DFT results

| compound | system | theory | remark | result |
|---|---|---|---|---|
| the reaction RhCp(CO)2* → RhCp(CO)* + CO* on Rh(111) | - | harmonic transition-state theory on optB88-vdW//rev-vdW-DF2 | the same calculation in rev-vdW-DF2 missed its lab check on barriers; an adsorbate's ring lies on the surface, and has nearly left its metal; it probably has a faster way to split | log10 of the reverse rate constant in s⁻¹ at 300 °C, per site at unit coverages 8.3 |
| elementary step Si3H8* → SiH3SiH2* + SiH3* on the Si-terminated C54-TiSi2(111) slab bearing 3.7 N(CH3)2 species per nm² | 1.36 nm² cell | harmonic transition-state theory on RPBE//rev-vdW-DF2 | the layer rearranges into a higher form than its reference, and a lower one may exist; a lower path, on which other bonds change too, may exist | log10 of the reverse rate constant in s⁻¹ at 300 °C, per site at unit coverages 2.6 |
| decomposition of surface-bound CH3CH2OH to surface-bound CH3CHOH and H on Mo(110) with 4.5 coadsorbed N(CH3)2 per nm² | 1.12 nm² cell | harmonic transition-state theory on RPBE//rev-vdW-DF2 | the layer rearranges into a higher form than its reference, and a lower one may exist | log10 of the reverse rate constant in s⁻¹ at 300 °C, per site at unit coverages 8.8; log10 of the reactive sticking coefficient at 300 °C, neglecting site blocking by the layer -18.8 |
| the reaction HCHO* → HCO* + H* on Ir(111) precovered with 7.8 Cl per nm² | 1.03 nm² cell | harmonic transition-state theory on optB88-vdW//rev-vdW-DF2 | the same calculation in rev-vdW-DF2 missed its lab check on clean surfaces' barriers; the layer rearranges into a higher form than its reference, and a lower one may exist; the search may have missed a lower arrangement of the layer | log10 of the reverse rate constant in s⁻¹ at 300 °C, per site at unit coverages 6.0 |
| reaction C6H6* → cyclo[CCHCHCHCHCH]* + H* on Si-terminated Mo3Si(110) precovered with 17.7 Si per nm² | 1.35 nm² cell | harmonic transition-state theory on RPBE//rev-vdW-DF2 | the surface itself rearranges; the layer rearranges into a lower form than its reference; the search may have missed a lower arrangement of the layer | log10 of the reverse rate constant in s⁻¹ at 300 °C, per site at unit coverages 2.1 |
| dissociation of adsorbed SiClF3 into SiClF2* and F* on Si-terminated Mo5Si3(110) | - | harmonic transition-state theory on RPBE//rev-vdW-DF2 | DFT didn't follow the whole path | log10 of the reverse rate constant in s⁻¹ at 300 °C, per site at unit coverages 2.3; log10 of the probability of reaction per surface impingement from the gas at 300 °C -14.7 |
| reaction Cu(cyclo[CH2CH2CHCHCH2CHCHCH])(hfac)* → Cu(hfac)* + cyclo[CH2CH2CHCHCH2CHCHCH]* on Al/Cu-terminated η2-CuAl(001) (axes b < c < a) | hfac: hexafluoroacetylacetonate | harmonic transition-state theory on RPBE//rev-vdW-DF2 | no saddle, and the path may rise further | log10 of the reverse rate constant in s⁻¹ at 300 °C, per site at unit coverages 11.3 |
| reaction Ru(acac)2(CO)2* + H* → Ru(acac)(CO)2* + Hacac* on Ru(0001) | Hacac: acetylacetone (enol), acac: acetylacetonate | harmonic transition-state theory on r2SCAN+rVV10//rev-vdW-DF2 | the same calculation in rev-vdW-DF2 missed its lab check on barriers; a ligand is bound by another atom than usual; a lower path, on which other bonds change too, may exist; an H atom lies under the surface at this top, so a lower path may exist; only an estimate, as no saddle converged | log10 of the reverse rate constant in s⁻¹ at 300 °C, per site at unit coverages -4.3 |